First-principles data

Task: estimate the PET-OMat-S (machine-learned potential) result for Fe<sub>4</sub>CoPdMn<sub>2</sub> (space group I4/mmm).
Answer: elastic constant C44 127.4 GPa, Poisson's ratio (Hill average) 0.191, longitudinal speed of sound in a polycrystal 4.907 km/s, transverse speed of sound in a polycrystal 3.032 km/s and elastic Debye temperature 438.0 K

Q: What does r2SCAN meta-GGA give for SrRh2O6 (space group P-31m) (remark: doubtful)?
A: The elastic constant C44 is 31.26 GPa, the Poisson's ratio (Hill average) is 0.395, the longitudinal speed of sound in a polycrystal is 5.073 km/s, the transverse speed of sound in a polycrystal is 2.117 km/s and the elastic Debye temperature is 297.2 K.

Task: estimate the MACE-MPA-0 (machine-learned potential) result for V2MoTiN4 (space group P-6m2).
Answer: elastic constant C44 149.1 GPa, Poisson's ratio (Hill average) 0.300, longitudinal speed of sound in a polycrystal 9.353 km/s, transverse speed of sound in a polycrystal 5.001 km/s and elastic Debye temperature 786.8 K

Q: What does MACE-MPA-0+D3(BJ) (machine-learned potential) give for Cs<sub>3</sub>Ag<sub>2</sub>I (space group P4/mmm)?
A: The elastic constant C44 is 7.72 GPa, the Poisson's ratio (Hill average) is 0.224, the longitudinal speed of sound in a polycrystal is 2.076 km/s, the transverse speed of sound in a polycrystal is 1.238 km/s and the elastic Debye temperature is 115.8 K.

Q: What does PET-OMAD-S (machine-learned potential) give for Rb<sub>3</sub>K<sub>2</sub>LiSb<sub>2</sub> (space group R-3m)?
A: The elastic constant C44 is 4.12 GPa, the Poisson's ratio (Hill average) is 0.269, the longitudinal speed of sound in a polycrystal is 2.691 km/s, the transverse speed of sound in a polycrystal is 1.512 km/s and the elastic Debye temperature is 148.3 K.

Q: What does PET-OMat-S (machine-learned potential) give for NiCoPd<sub>3</sub>Al (space group P-6m2)?
A: The elastic constant C44 is 19.79 GPa, the Poisson's ratio (Hill average) is 0.379, the longitudinal speed of sound in a polycrystal is 4.794 km/s, the transverse speed of sound in a polycrystal is 2.118 km/s and the elastic Debye temperature is 297.0 K.

Task: estimate the GFN1-xTB (tight binding) result for Al<sub>6</sub>NP<sub>4</sub>As (space group P3m1).
Answer: elastic constant C44 28.07 GPa, Poisson's ratio (Hill average) 0.297, Vickers hardness (empirical estimate) 5.022 GPa, longitudinal speed of sound in a polycrystal 6.667 km/s, transverse speed of sound in a polycrystal 3.583 km/s and elastic Debye temperature 438.7 K

Task: estimate the PET-OMAD-S (machine-learned potential) result for KLi<sub>2</sub>LaBi<sub>2</sub> (space group P-3m1).
Answer: elastic constant C44 12.19 GPa, Poisson's ratio (Hill average) 0.176, longitudinal speed of sound in a polycrystal 2.664 km/s, transverse speed of sound in a polycrystal 1.671 km/s and elastic Debye temperature 175.9 K

Q: What does MACE-MPA-0 (machine-learned potential) give for FePtPdCu (space group I-4m2)?
A: The elastic constant C44 is 109.9 GPa, the Poisson's ratio (Hill average) is 0.321, the longitudinal speed of sound in a polycrystal is 4.850 km/s, the transverse speed of sound in a polycrystal is 2.490 km/s and the elastic Debye temperature is 345.4 K.

Task: estimate the EAM (force field) result for W<sub>2</sub>CoPt<sub>4</sub>Cu (space group P4/mmm).
Answer: elastic constant C44 85.65 GPa, Poisson's ratio (Hill average) 0.391, longitudinal speed of sound in a polycrystal 4.101 km/s, transverse speed of sound in a polycrystal 1.737 km/s and elastic Debye temperature 239.2 K

Task: estimate the HSE06 hybrid DFT result for SrAg<sub>2</sub>Te<sub>2</sub> (space group P-3m1) (remark: doubtful: the cell is unstable against strain in DFT).
Answer: elastic constant C44 3.26 GPa and Poisson's ratio (Hill average) 0.392

Task: estimate the BEEF-vdW result for ZnBi<sub>2</sub>Te (space group R3m) (in the ZnSb<sub>2</sub>Te lattice).
Answer: elastic constant C44 10.01 GPa and Poisson's ratio (Hill average) 0.335

Task: estimate the SevenNet-0 (machine-learned potential) result for GdNdO<sub>2</sub> (space group R-3m).
Answer: elastic constant C44 50.18 GPa, Poisson's ratio (Hill average) 0.313, longitudinal speed of sound in a polycrystal 4.351 km/s, transverse speed of sound in a polycrystal 2.269 km/s and elastic Debye temperature 302.1 K

Task: estimate the PET-MAD-S 1.6 (machine-learned potential) result for Cd<sub>5</sub>Mg<sub>3</sub>Se<sub>6</sub>Te<sub>2</sub> (space group R3m).
Answer: elastic constant C44 14.59 GPa, Poisson's ratio (Hill average) 0.340, longitudinal speed of sound in a polycrystal 3.718 km/s, transverse speed of sound in a polycrystal 1.830 km/s and elastic Debye temperature 198.1 K

Q: What does PET-OMat-S (machine-learned potential) give for NiAg<sub>8</sub> (space group I4/mmm)?
A: The elastic constant C44 is 38.91 GPa, the Poisson's ratio (Hill average) is 0.383, the longitudinal speed of sound in a polycrystal is 3.587 km/s, the transverse speed of sound in a polycrystal is 1.560 km/s and the elastic Debye temperature is 204.1 K.

Q: What does r2SCAN meta-GGA give for TiFe<sub>4</sub>In (space group F-43m) (remark: doubtful)?
A: The elastic constant C44 is 93.63 GPa, the largest spin moment on one atom is 2.493 μB, the Poisson's ratio (Hill average) is 0.229, the longitudinal speed of sound in a polycrystal is 5.435 km/s, the transverse speed of sound in a polycrystal is 3.221 km/s and the elastic Debye temperature is 443.0 K.

Task: estimate the EAM (force field) result for Ti<sub>2</sub>W<sub>2</sub>Cu<sub>3</sub> (space group P3m1).
Answer: elastic constant C44 35.29 GPa, Poisson's ratio (Hill average) 0.331, longitudinal speed of sound in a polycrystal 4.830 km/s, transverse speed of sound in a polycrystal 2.428 km/s and elastic Debye temperature 330.3 K

Q: What does PET-OMat-S (machine-learned potential) give for HfW<sub>2</sub>AlC<sub>2</sub> (space group P6<sub>3</sub>/mmc)?
A: The elastic constant C44 is 170.0 GPa, the Poisson's ratio (Hill average) is 0.255, the longitudinal speed of sound in a polycrystal is 5.663 km/s, the transverse speed of sound in a polycrystal is 3.250 km/s and the elastic Debye temperature is 456.9 K.

Q: What does PET-MAD-S 1.6 (machine-learned potential) give for RbLiHfF<sub>6</sub> (space group P312) (in the RbLiTiF<sub>6</sub> lattice)?
A: The elastic constant C44 is 19.50 GPa, the Poisson's ratio (Hill average) is 0.346, the longitudinal speed of sound in a polycrystal is 3.711 km/s, the transverse speed of sound in a polycrystal is 1.802 km/s and the elastic Debye temperature is 240.2 K.

Q: What does PET-OMAD-S (machine-learned potential) give for Zr2TiCN2 (space group P3m1)?
A: The elastic constant C44 is 182.5 GPa, the Poisson's ratio (Hill average) is 0.231, the longitudinal speed of sound in a polycrystal is 8.152 km/s, the transverse speed of sound in a polycrystal is 4.821 km/s and the elastic Debye temperature is 709.8 K.

Task: estimate the SevenNet-l3i5 (machine-learned potential) result for CsAcSe2 (space group P63/mmc).
Answer: elastic constant C44 9.90 GPa, Poisson's ratio (Hill average) 0.300, longitudinal speed of sound in a polycrystal 2.691 km/s, transverse speed of sound in a polycrystal 1.439 km/s and elastic Debye temperature 140.8 K

Q: What does MACE-MPA-0 (machine-learned potential) give for Ta<sub>5</sub>VAu<sub>2</sub> (space group P-4m2)?
A: The elastic constant C44 is 60.90 GPa, the Poisson's ratio (Hill average) is 0.341, the longitudinal speed of sound in a polycrystal is 4.203 km/s, the transverse speed of sound in a polycrystal is 2.067 km/s and the elastic Debye temperature is 269.1 K.

Q: What does PET-OMat-S (machine-learned potential) give for Ti<sub>4</sub>FeC<sub>2</sub>N<sub>3</sub> (space group R3m)?
A: The elastic constant C44 is 173.1 GPa, the Poisson's ratio (Hill average) is 0.237, the longitudinal speed of sound in a polycrystal is 9.499 km/s, the transverse speed of sound in a polycrystal is 5.578 km/s and the elastic Debye temperature is 871.9 K.

Task: estimate the PET-OMat-S (machine-learned potential) result for Na<sub>2</sub>HgSnCl<sub>6</sub> (space group R3).
Answer: elastic constant C44 6.65 GPa, Poisson's ratio (Hill average) 0.389, longitudinal speed of sound in a polycrystal 3.046 km/s, transverse speed of sound in a polycrystal 1.299 km/s and elastic Debye temperature 144.5 K